Calculated properties

DFT-r2SCAN gives M'-fergusonite ErTaO4 a modulus of rigidity (G) of 79 GPa and a Young's modulus of 203 GPa.